Simulation summary

Crystal  Symmetry  Case  observed  Functional  Result
CdO  Pm-3m  -  CdO (halite type, Fm-3m): density = 8.21 g/cm³  r²SCAN  mass per unit volume 8.744 g/cc; mean nearest-neighbour (NN) spacing 2.511 Å; cell length a 2.900 Å; d_min(Cd–any atom) 2.511 Å
K3Li3P2  R-3m, No. 166  -  -  r²SCAN  mass per unit volume 1.560 g/cc; mean nearest-neighbour (NN) spacing 2.762 Å; cell length a 5.849 Å; c lattice constant 21.57 Å; ⟨dNN⟩ (Li site, 2-fold coordination) 2.389 Å
CdPb2Se2Te  P3m1, No. 156  -  -  HSE06  mass per unit volume 7.804 g/cc; mean nearest-neighbour (NN) spacing 3.008 Å; cell length a 4.339 Å; c lattice constant 10.60 Å; ⟨dNN⟩ (Cd site, 6-fold coordination) 2.970 Å
Cu2PtRhTe8  C2/m, No. 12  -  -  r²SCAN  mass per unit volume 7.821 g/cc; mean nearest-neighbour (NN) spacing 2.636 Å; cell length a 10.72 Å; lattice constant b 7.947 Å; c lattice constant 8.840 Å; lattice parameter β (conventional cell) 125.4 °
YInGa2N4  P3m1  -  -  r²SCAN  mass per unit volume 5.888 g/cc; mean nearest-neighbour (NN) spacing 2.032 Å; cell length a 3.419 Å; c lattice constant 11.12 Å; ⟨dNN⟩ (Y site, 4-fold coordination) 2.201 Å
Cs2KNb2O8Y  P3m1, No. 156  -  -  r²SCAN  mass per unit volume 4.288 g/cc; mean nearest-neighbour (NN) spacing 2.097 Å; cell length a 6.247 Å; c lattice constant 8.107 Å; avg. NN distance (K) 2.650 Å; avg. NN distance (Cs) 3.020 Å
Ca2CdTe5Zn2  I-4m2, No. 119  -  -  r²SCAN  mass per unit volume 4.485 g/cc; mean nearest-neighbour (NN) spacing 2.808 Å; cell length a 4.567 Å; c lattice constant 34.13 Å; ⟨dNN⟩ (Ca site, 4-fold coordination) 3.032 Å
CrMnNb2  Fm-3m, No. 225  uniaxial [001] strain of +2%  -  r²SCAN  mass per unit volume 8.335 g/cc; mean nearest-neighbour (NN) spacing 2.666 Å; distance from chromium to the closest atom in its first coordination shell 2.666 Å; longest Cr–neighbour distance in the first coordination sphere 2.666 Å; avg. transverse strain εT -0.462 %
NbPdPt  I4mm, No. 107  -  -  r²SCAN  mass per unit volume 13.58 g/cc; mean nearest-neighbour (NN) spacing 2.736 Å; cell length a 3.386 Å; c lattice constant 8.413 Å; ⟨dNN⟩ (Pt site, 9-fold coordination) 2.767 Å
Ga2Se2SrTe2  Cccm, No. 66  -  -  r²SCAN  mass per unit volume 4.940 g/cc; mean nearest-neighbour (NN) spacing 2.620 Å; cell length a 6.569 Å; lattice constant b 11.36 Å; c lattice constant 11.53 Å; ⟨dNN⟩ (Sr site, 8-fold coordination) 3.397 Å
RuGe  R-3m  -  -  r²SCAN  mass per unit volume 9.005 g/cc; mean nearest-neighbour (NN) spacing 2.511 Å; cell length a 4.142 Å; c lattice constant 12.94 Å; ⟨dNN⟩ (Ru site, 7-fold coordination) 2.553 Å
Mo5Ti3  P4mm, No. 99  -  -  r²SCAN  mass per unit volume 8.132 g/cc; mean nearest-neighbour (NN) spacing 2.689 Å; cell length a 3.160 Å; c lattice constant 12.74 Å; mean radius of the first coordination shell around the titanium site 2.918 Å